Relaxed structures from a DFT study of these cases:
- bis(ethylcyclopentadienyl)ruthenium adsorbed on a full inhibitor layer of 1,2-ethanedithiol (bound by ethanedithiol → C2H5S2* + ½ H2; 6.1 per nm²) on bare Cu(111)
- the reaction [C2H4S2]H* + Ru(EtCp)2 → [C2H4S2]Ru(EtCp)* + EtCpH (Ru(EtCp)2 = bis(ethylcyclopentadienyl)ruthenium) at a full inhibitor layer of 1,2-ethanedithiol (bound by ethanedithiol → C2H5S2* + ½ H2; 6.1 per nm²) on bare Cu(111)
- the reaction Ru(EtCp)2 → C14H17Ru* + H* (by C-H scission; Ru(EtCp)2 = bis(ethylcyclopentadienyl)ruthenium) at a full inhibitor layer of 1,2-ethanedithiol (bound by ethanedithiol → C2H5S2* + ½ H2; 6.1 per nm²) on bare Cu(111)
- the reaction Ru(EtCp)2 → Ru(EtCp)* + EtCp* (Ru(EtCp)2 = bis(ethylcyclopentadienyl)ruthenium) at a full inhibitor layer of 1,2-ethanedithiol (bound by ethanedithiol → C2H5S2* + ½ H2; 6.1 per nm²) on bare Cu(111)
- bis(ethylcyclopentadienyl)ruthenium adsorbed on a full inhibitor layer of 1,2-ethanedithiol (bound by ethanedithiol → C2H5S2* + ½ H2; 6.1 per nm²), less one molecule per cell, on bare Cu(111)
- the reaction [C2H4S2]H* + Ru(EtCp)2 → [C2H4S2]Ru(EtCp)* + EtCpH (Ru(EtCp)2 = bis(ethylcyclopentadienyl)ruthenium) at a full inhibitor layer of 1,2-ethanedithiol (bound by ethanedithiol → C2H5S2* + ½ H2; 6.1 per nm²), less one molecule per cell, on bare Cu(111)
- the reaction Ru(EtCp)2 → C14H17Ru* + H* (by C-H scission; Ru(EtCp)2 = bis(ethylcyclopentadienyl)ruthenium) at a full inhibitor layer of 1,2-ethanedithiol (bound by ethanedithiol → C2H5S2* + ½ H2; 6.1 per nm²), less one molecule per cell, on bare Cu(111)
- the reaction Ru(EtCp)2 → Ru(EtCp)* + EtCp* (Ru(EtCp)2 = bis(ethylcyclopentadienyl)ruthenium) at a full inhibitor layer of 1,2-ethanedithiol (bound by ethanedithiol → C2H5S2* + ½ H2; 6.1 per nm²), less one molecule per cell, on bare Cu(111)

They can include metastable forms and reference structures, such as a clean host or a free molecule. Learned potentials proposed many of the starting structures, and made any amorphous part.

A slab (C16Cu108H40S16), relaxed in r2SCAN+rVV10 with the first 54 atoms held:
180
Lattice="13.0813 0 0 -6.5407 11.3288 0 0 0 25" pbc="T T F"
Cu 2.907 0 6
Cu 7.267 0 6
Cu 11.628 0 6
Cu 0.727 1.259 6
Cu 5.087 1.259 6
Cu 9.448 1.259 6
Cu -1.454 2.518 6
Cu 2.907 2.518 6
Cu 7.267 2.518 6
Cu 0.727 3.776 6
Cu 5.087 3.776 6
Cu 9.448 3.776 6
Cu -1.454 5.035 6
Cu 2.907 5.035 6
Cu 7.267 5.035 6
Cu -3.634 6.294 6
Cu 0.727 6.294 6
Cu 5.087 6.294 6
Cu -1.454 7.553 6
Cu 2.907 7.553 6
Cu 7.267 7.553 6
Cu -3.634 8.811 6
Cu 0.727 8.811 6
Cu 5.087 8.811 6
Cu -5.814 10.07 6
Cu -1.453 10.07 6
Cu 2.907 10.07 6
Cu 1.454 0 8.056
Cu 5.814 0 8.056
Cu 10.174 0 8.056
Cu -0.727 1.259 8.056
Cu 3.634 1.259 8.056
Cu 7.994 1.259 8.056
Cu 1.454 2.518 8.056
Cu 5.814 2.518 8.056
Cu 10.174 2.518 8.056
Cu -0.727 3.776 8.056
Cu 3.634 3.776 8.056
Cu 7.994 3.776 8.056
Cu -2.907 5.035 8.056
Cu 1.454 5.035 8.056
Cu 5.814 5.035 8.056
Cu -0.727 6.294 8.056
Cu 3.634 6.294 8.056
Cu 7.994 6.294 8.056
Cu -2.907 7.553 8.056
Cu 1.454 7.553 8.056
Cu 5.814 7.553 8.056
Cu -5.087 8.811 8.056
Cu -0.727 8.811 8.056
Cu 3.634 8.811 8.056
Cu -2.907 10.07 8.056
Cu 1.454 10.07 8.056
Cu 5.814 10.07 8.056
Cu 2.18 1.244 10.075
Cu 10.914 1.245 10.123
Cu 6.536 1.264 10.096
Cu -0.002 2.49 10.09
Cu 4.364 2.497 10.09
Cu 8.71 2.488 10.087
Cu 2.151 3.768 10.086
Cu 6.541 3.773 10.108
Cu 10.899 3.756 10.121
Cu -0.005 5.04 10.092
Cu 8.729 5.015 10.119
Cu 4.359 5.052 10.082
Cu -2.178 6.265 10.103
Cu 2.168 6.293 10.074
Cu 6.533 6.27 10.09
Cu -0.011 7.547 10.137
Cu 8.717 7.531 10.13
Cu 4.341 7.551 10.135
Cu -2.183 8.806 10.105
Cu 2.178 8.821 10.103
Cu 6.553 8.791 10.128
Cu 4.355 10.046 10.082
Cu -4.351 10.05 10.113
Cu -0.005 10.054 10.094
Cu -2.184 11.321 10.14
Cu 2.163 11.32 10.134
Cu 6.544 11.305 10.119
Cu 7.245 0.026 12.143
Cu 9.483 1.236 12.141
Cu 0.762 1.276 12.125
Cu 2.914 2.549 12.091
Cu 9.478 3.715 12.146
Cu 0.739 3.754 12.113
Cu 5.048 3.807 12.097
Cu 2.9 5.006 12.081
Cu 0.743 6.218 12.149
Cu -1.439 7.522 12.147
Cu 5.107 8.781 12.148
Cu 0.731 8.857 12.146
Cu 5.119 11.277 12.136
Cu 2.929 0.021 12.151
Cu 5.059 1.359 12.182
Cu 11.677 2.428 12.184
Cu 7.207 2.559 12.159
Cu -1.418 5.019 12.171
Cu 7.298 5.01 12.151
Cu 9.479 6.176 12.159
Cu 5.005 6.306 12.173
Cu 2.881 7.546 12.154
Cu 7.263 7.471 12.175
Cu -3.634 8.816 12.163
Cu -1.458 10.007 12.152
Cu 7.287 9.956 12.178
Cu 2.871 10.101 12.171
S 8.624 2.53 13.923
S -2.933 7.504 13.908
S 1.349 7.479 13.923
S 4.28 10.084 13.948
S -5.087 11.272 13.904
S -0.815 11.268 13.904
S -0.812 3.729 13.998
S 6.351 6.087 13.96
H 1.423 2.977 14.596
H 10.496 0.915 14.971
H 1.15 4.678 15.041
H 8.59 4.691 15.023
H 6.463 8.286 15.01
H 12.172 0.343 15.147
C 0.715 3.675 15.052
C 11.121 0.057 15.228
H 7.761 0.305 15.165
H 3.055 6.339 15.22
H 3.263 8.106 15.249
H 0.682 9.939 15.244
H -3.402 10.177 15.234
C 8.902 3.695 15.342
H -1.093 6.807 15.309
C 2.539 7.294 15.341
C 6.802 7.29 15.304
H -1.302 8.572 15.322
C 0.358 10.979 15.317
H 7.891 7.282 15.37
C -1.82 7.615 15.397
C -4.014 11.064 15.406
H 3.182 0.607 15.451
H 9.976 3.692 15.536
H 7.04 3.249 16.332
H -0.104 2.23 16.421
C 0.385 3.205 16.451
C 8.112 3.207 16.536
H 5.06 6.905 16.513
H -5.547 10.056 16.549
H 5.878 1.002 16.642
C 6.144 6.817 16.584
C 1.747 7.384 16.628
H 1.129 8.284 16.632
H 3.201 10.486 16.627
C 4.238 10.826 16.591
C -4.901 10.934 16.623
C -0.365 11.281 16.612
H -3.109 6.517 16.745
C -2.652 7.505 16.654
H -3.448 8.251 16.663
H -1.264 10.674 16.725
H 0.996 0.474 16.753
H 8.383 2.182 16.798
H 6.392 5.775 16.79
H 1.078 6.531 16.754
H 4.898 9.999 16.859
H 1.305 3.125 17.035
S -0.734 4.381 17.28
S 10.971 0.853 17.806
S 8.384 4.263 17.995
S 6.598 7.821 18.032
H 3.312 0.446 18.11
H 9.688 3.958 18.129
H -0.869 6.817 18.075
S 2.783 7.565 18.114
S 0.683 10.976 18.077
H 3.225 6.297 18.171
H 7.823 7.289 18.2
S -1.703 7.871 18.168
S -3.96 10.647 18.155
H 0.19 9.746 18.327
H -0.614 3.858 18.512
H 10.498 0.176 18.865

A slab (C30Cu108H58RuS16), relaxed in r2SCAN+rVV10 with the first 54 atoms held:
213
Lattice="13.0813 0 0 -6.5407 11.3288 0 0 0 30" pbc="T T F"
Cu 2.907 0 6
Cu 7.267 0 6
Cu 11.628 0 6
Cu 0.727 1.259 6
Cu 5.087 1.259 6
Cu 9.448 1.259 6
Cu -1.454 2.518 6
Cu 2.907 2.518 6
Cu 7.267 2.518 6
Cu 0.727 3.776 6
Cu 5.087 3.776 6
Cu 9.448 3.776 6
Cu -1.454 5.035 6
Cu 2.907 5.035 6
Cu 7.267 5.035 6
Cu -3.634 6.294 6
Cu 0.727 6.294 6
Cu 5.087 6.294 6
Cu -1.454 7.553 6
Cu 2.907 7.553 6
Cu 7.267 7.553 6
Cu -3.634 8.811 6
Cu 0.727 8.811 6
Cu 5.087 8.811 6
Cu -5.814 10.07 6
Cu -1.453 10.07 6
Cu 2.907 10.07 6
Cu 1.454 0 8.056
Cu 5.814 0 8.056
Cu 10.174 0 8.056
Cu -0.727 1.259 8.056
Cu 3.634 1.259 8.056
Cu 7.994 1.259 8.056
Cu 1.454 2.518 8.056
Cu 5.814 2.518 8.056
Cu 10.174 2.518 8.056
Cu -0.727 3.776 8.056
Cu 3.634 3.776 8.056
Cu 7.994 3.776 8.056
Cu -2.907 5.035 8.056
Cu 1.454 5.035 8.056
Cu 5.814 5.035 8.056
Cu -0.727 6.294 8.056
Cu 3.634 6.294 8.056
Cu 7.994 6.294 8.056
Cu -2.907 7.553 8.056
Cu 1.454 7.553 8.056
Cu 5.814 7.553 8.056
Cu -5.087 8.811 8.056
Cu -0.727 8.811 8.056
Cu 3.634 8.811 8.056
Cu -2.907 10.07 8.056
Cu 1.454 10.07 8.056
Cu 5.814 10.07 8.056
Cu 10.912 1.236 10.108
Cu 2.189 1.26 10.13
Cu 6.536 1.267 10.088
Cu -0.003 2.5 10.084
Cu 4.344 2.497 10.106
Cu 8.712 2.493 10.083
Cu 2.164 3.752 10.111
Cu 6.55 3.769 10.102
Cu 10.893 3.751 10.116
Cu -0.002 5.028 10.099
Cu 4.359 5.044 10.065
Cu -2.184 6.271 10.099
Cu 2.164 6.294 10.072
Cu 6.533 6.267 10.09
Cu -0.018 7.54 10.138
Cu 8.727 7.529 10.098
Cu -2.182 8.8 10.114
Cu 2.18 8.812 10.098
Cu 6.539 8.81 10.12
Cu 4.348 10.042 10.076
Cu -4.361 10.061 10.102
Cu -0.006 10.056 10.089
Cu -2.187 11.318 10.128
Cu 2.156 11.314 10.127
Cu 6.543 11.305 10.114
Cu 8.711 5.022 10.157
Cu 4.349 7.539 10.166
Cu 5.074 3.794 12.046
Cu 2.914 5.036 12.044
Cu 7.237 0.025 12.144
Cu 0.732 1.242 12.111
Cu 9.482 1.219 12.109
Cu 5.091 1.333 12.144
Cu 0.751 3.743 12.13
Cu -1.455 5.007 12.118
Cu 7.272 7.52 12.073
Cu -3.649 8.799 12.119
Cu 0.733 8.862 12.119
Cu -1.456 9.99 12.147
Cu 5.105 11.257 12.123
Cu 11.651 2.414 12.166
Cu 2.928 2.56 12.242
Cu 7.234 2.558 12.164
Cu 9.472 3.736 12.159
Cu 7.257 5.049 12.222
Cu 0.736 6.203 12.152
Cu 9.439 6.211 12.195
Cu 5.042 6.299 12.208
Cu -1.438 7.51 12.179
Cu 2.878 7.543 12.172
Cu 5.109 8.78 12.174
Cu 7.277 9.988 12.207
Cu 2.874 10.1 12.164
Cu -3.595 11.321 12.161
S 8.697 2.482 13.903
S 1.244 7.522 13.914
S -0.895 11.258 13.912
S -0.536 3.529 13.967
S -2.854 7.338 13.969
S 4.239 9.996 13.985
S -4.929 11.085 13.983
S 6.037 5.55 14.101
H 6.442 7.902 14.549
H 11.199 1.003 14.6
S 3.22 2.769 14.571
H 4.17 3.735 14.669
H 1.834 4.72 14.879
H 1.052 10.186 14.907
H 8.437 4.588 15.04
C 11.311 0.046 15.115
H -1.764 5.513 15.133
C 6.611 6.986 15.125
H 3.04 6.47 15.156
H -3.103 10.074 15.213
H 7.683 6.871 15.298
C 0.342 10.939 15.253
H 5.833 11.216 15.309
H 7.405 0.556 15.4
H 0.653 1.969 15.395
C 0.558 3.057 15.392
C 8.761 3.603 15.38
C 1.905 3.76 15.392
C -1.951 6.555 15.393
H -0.992 7.072 15.448
C 2.371 7.307 15.365
H 2.967 8.221 15.438
C -4.159 10.219 15.442
H -4.642 9.246 15.527
H 9.803 3.654 15.706
H 6.866 2.84 15.962
H 9.448 0.292 16.173
H 4.757 6.941 16.225
H -0.004 3.358 16.279
H -0.852 9.51 16.347
C 10.479 0.011 16.375
C 7.832 3.04 16.435
H 2.252 3.916 16.418
C 5.826 6.992 16.414
H 0.924 6.178 16.513
H 5.949 9.361 16.453
C -0.398 10.493 16.495
H 2.732 0.661 16.632
H 9.385 6.165 16.625
C 1.527 7.084 16.599
C -2.739 6.689 16.675
H 0.842 7.921 16.744
C -4.353 11.044 16.697
H -1.211 11.176 16.745
H 8.227 2.097 16.827
H 3.922 10.343 16.822
H -2.932 7.731 16.935
H -5.404 11.278 16.881
H 5.205 2.196 16.956
H 6.12 6.139 17.033
H 10.866 2.263 17.108
S 6.159 8.464 17.433
S 11.169 1.083 17.678
S 7.641 4.228 17.797
H 4.56 4.651 17.905
S 0.702 10.318 17.943
C 4.951 2.433 17.978
S -1.876 5.88 18.067
S 2.511 6.854 18.109
H 3.15 8.039 18.07
H -4.577 9.185 18.147
H 7.413 0.31 18.16
H -0.905 6.8 18.213
S -3.677 10.191 18.164
C 4.586 3.736 18.476
H 5.076 0.459 19.016
C 4.865 1.517 19.051
H 8.973 1.451 19.459
Ru 6.424 3.04 19.533
H 9.452 4.068 19.547
H 6.83 6.405 19.533
H 8.591 6.486 19.597
C 4.281 3.629 19.854
H 1.731 4.634 19.984
C 8.455 2.191 20.054
C 4.472 2.252 20.208
C 7.681 6.591 20.192
H 4.015 5.677 20.335
C 9.05 3.538 20.405
H 7.622 7.621 20.551
C 3.761 4.7 20.754
C 2.247 4.578 20.943
C 7.457 1.88 21.006
C 7.787 4.167 20.971
H 7.055 0.904 21.236
H 4.331 1.837 21.196
H 9.841 3.459 21.17
H 1.99 3.624 21.408
C 7.662 5.608 21.358
C 7.041 3.127 21.582
H 1.869 5.382 21.576
H 4.256 4.636 21.728
H 6.74 5.743 21.933
H 8.49 5.846 22.041
H 6.266 3.256 22.325

A slab (C23Cu108H48RuS16), relaxed in r2SCAN+rVV10 with the first 54 atoms held:
196
Lattice="13.0813 0 0 -6.5407 11.3288 0 0 0 30" pbc="T T F"
Cu 2.907 0 6
Cu 7.267 0 6
Cu 11.628 0 6
Cu 0.727 1.259 6
Cu 5.087 1.259 6
Cu 9.448 1.259 6
Cu -1.454 2.518 6
Cu 2.907 2.518 6
Cu 7.267 2.518 6
Cu 0.727 3.776 6
Cu 5.087 3.776 6
Cu 9.448 3.776 6
Cu -1.454 5.035 6
Cu 2.907 5.035 6
Cu 7.267 5.035 6
Cu -3.634 6.294 6
Cu 0.727 6.294 6
Cu 5.087 6.294 6
Cu -1.454 7.553 6
Cu 2.907 7.553 6
Cu 7.267 7.553 6
Cu -3.634 8.811 6
Cu 0.727 8.811 6
Cu 5.087 8.811 6
Cu -5.814 10.07 6
Cu -1.453 10.07 6
Cu 2.907 10.07 6
Cu 1.454 0 8.056
Cu 5.814 0 8.056
Cu 10.174 0 8.056
Cu -0.727 1.259 8.056
Cu 3.634 1.259 8.056
Cu 7.994 1.259 8.056
Cu 1.454 2.518 8.056
Cu 5.814 2.518 8.056
Cu 10.174 2.518 8.056
Cu -0.727 3.776 8.056
Cu 3.634 3.776 8.056
Cu 7.994 3.776 8.056
Cu -2.907 5.035 8.056
Cu 1.454 5.035 8.056
Cu 5.814 5.035 8.056
Cu -0.727 6.294 8.056
Cu 3.634 6.294 8.056
Cu 7.994 6.294 8.056
Cu -2.907 7.553 8.056
Cu 1.454 7.553 8.056
Cu 5.814 7.553 8.056
Cu -5.087 8.811 8.056
Cu -0.727 8.811 8.056
Cu 3.634 8.811 8.056
Cu -2.907 10.07 8.056
Cu 1.454 10.07 8.056
Cu 5.814 10.07 8.056
Cu 10.916 1.243 10.113
Cu 2.189 1.259 10.124
Cu 6.533 1.26 10.086
Cu -0.005 2.503 10.09
Cu 4.341 2.492 10.112
Cu 8.711 2.487 10.076
Cu 2.161 3.752 10.117
Cu 6.543 3.772 10.091
Cu 10.897 3.754 10.113
Cu 0.002 5.03 10.099
Cu 4.357 5.046 10.065
Cu 8.705 5.019 10.137
Cu -2.181 6.271 10.089
Cu 2.166 6.296 10.072
Cu 6.535 6.27 10.088
Cu -4.35 7.535 10.106
Cu -0.015 7.541 10.141
Cu -2.183 8.806 10.114
Cu 2.178 8.812 10.103
Cu 6.543 8.811 10.119
Cu 4.349 10.045 10.081
Cu -4.356 10.057 10.115
Cu -0.005 10.051 10.096
Cu -2.186 11.314 10.134
Cu 2.157 11.314 10.126
Cu 6.542 11.307 10.109
Cu 4.352 7.542 10.161
Cu 5.066 3.794 12.043
Cu 2.912 5.042 12.046
Cu 7.238 0.016 12.147
Cu 9.488 1.211 12.111
Cu 0.732 1.252 12.1
Cu 7.211 2.555 12.127
Cu 9.471 3.733 12.13
Cu 0.74 3.75 12.147
Cu -1.449 5.02 12.119
Cu 7.28 7.519 12.081
Cu 0.73 8.841 12.144
Cu 5.112 11.273 12.126
Cu 2.947 0.006 12.165
Cu 5.084 1.324 12.159
Cu 11.654 2.432 12.192
Cu 2.92 2.568 12.25
Cu 7.261 5.044 12.213
Cu 0.738 6.214 12.157
Cu 9.448 6.18 12.156
Cu 5.056 6.305 12.197
Cu -1.447 7.514 12.16
Cu 2.897 7.545 12.169
Cu -3.634 8.815 12.159
Cu 5.124 8.776 12.17
Cu -1.446 10.001 12.16
Cu 7.279 9.993 12.202
Cu 2.867 10.089 12.163
S 8.676 2.488 13.842
S -2.957 7.403 13.911
S 1.363 7.497 13.938
S 4.28 10.086 13.947
S -0.849 11.238 13.95
S -0.591 3.613 13.989
S -4.955 11.122 13.967
S 5.993 5.489 14.081
S 3.192 2.858 14.581
H 4.126 3.846 14.654
H 1.782 4.794 14.934
H 10.581 0.923 15.003
H 5.974 7.733 15.03
H 7.768 0.26 15.141
H 12.267 0.344 15.053
H 7.588 6.984 15.136
H 0.781 9.869 15.092
C 11.224 0.063 15.206
H 8.513 4.475 15.195
H -1.158 6.409 15.203
H 3.202 6.567 15.238
H -3.201 9.989 15.191
H 0.653 2.007 15.309
C 6.517 6.816 15.272
C 0.408 10.88 15.269
C 0.524 3.089 15.38
C 8.898 3.472 15.389
C 1.858 3.818 15.416
C -1.886 7.193 15.418
C 2.52 7.408 15.391
H 3.102 8.331 15.373
C -4.234 10.237 15.436
H -1.359 8.142 15.542
H 9.971 3.517 15.594
H -4.809 9.318 15.565
H 7.056 2.735 16.199
H -0.042 3.305 16.288
H 2.808 0.704 16.518
H 8.46 1.707 16.517
C 8.117 2.743 16.456
H 2.191 3.945 16.45
H -3.222 5.885 16.504
C -2.754 6.865 16.614
C 4.457 10.814 16.585
C -0.274 11.011 16.615
H 1.158 6.336 16.704
C 6.189 6.299 16.657
C 1.707 7.277 16.661
H -3.546 7.603 16.748
H 0.967 8.074 16.744
H 5.093 9.938 16.736
H -1.108 10.31 16.699
H 3.418 10.509 16.728
C -4.318 11.121 16.661
H 5.858 0.683 16.758
H 6.679 5.342 16.849
H 5.113 6.157 16.767
H 1.195 0.085 16.887
H 4.745 2.596 17.291
H 10.42 1.48 17.812
S 11.465 0.636 17.92
S 6.735 7.375 18.025
S 0.836 10.646 18.026
S 8.314 3.477 18.121
H 5.637 8.153 18.057
S -3.589 10.311 18.126
S -1.786 6.753 18.151
S 2.747 7.317 18.159
H 2.874 8.655 18.215
H -4.458 9.28 18.173
H 7.692 0.591 18.344
C 4.777 2.831 18.347
H -1.526 8.07 18.252
H 4.309 5.039 18.407
C 4.519 4.12 18.933
H 5.271 0.864 19.341
C 5.042 1.916 19.431
Ru 6.468 3.456 19.374
C 4.599 4.002 20.36
C 4.916 2.647 20.658
H 2.293 5.435 20.868
H 4.73 6.051 20.873
C 4.392 5.116 21.329
H 5.093 2.247 21.646
C 2.921 5.242 21.739
H 2.57 4.323 22.212
H 5.012 4.95 22.215
H 2.785 6.064 22.443
